{"formula": "GaInO₄Zn", "sg": "R3m", "case": "under biaxial strain of -2% in the (0001) plane", "xc": "r²SCAN", "cell volume per atom [Å3/atom]": 11}
{"formula": "CrMnV₄", "sg": "P4/mmm", "xc": "HSE", "cell volume per atom [Å3/atom]": 12}
{"formula": "ordered Mg₀.₅Hg₀.₅Si₀.₅Ge₀.₅P₂", "sg": "I4̄", "xc": "HSE", "cell volume per atom [Å3/atom]": 22}
{"formula": "GeNi₂Sc₂", "sg": "Immm", "xc": "HSE03", "cell volume per atom [Å3/atom]": 16}
{"formula": "CdK₂S₃TeTh", "sg": "Pm", "xc": "PET-MAD-S 1.6+D3(BJ) (machine-learned potential)", "cell volume per atom [Å3/atom]": 29}
{"formula": "CaO₄Zn₃", "sg": "Amm2", "xc": "GGA-PBEsol", "cell volume per atom [Å3/atom]": 14}
{"formula": "γ-InSe", "sg": "R3m", "xc": "DFT-LDA", "cell volume per atom [Å3/atom]": 28}
{"formula": "Al₃AsBSb₃", "sg": "Amm2", "xc": "DFT-LDA", "cell volume per atom [Å3/atom]": 24}
{"formula": "CaAl2C2", "sg": "P-3m1", "xc": "GGA-PBEsol", "cell volume per atom [Å3/atom]": 13}
{"formula": "GeSi₂Sn₃", "sg": "Cm", "xc": "HSE", "cell volume per atom [Å3/atom]": 27}
{"formula": "HNSr₂", "sg": "P3̄m1", "xc": "r2SCAN+D3(BJ)", "cell volume per atom [Å3/atom]": 19}
{"formula": "B₃InP₂Sb₂", "sg": "C2", "xc": "HSE12", "cell volume per atom [Å3/atom]": 17}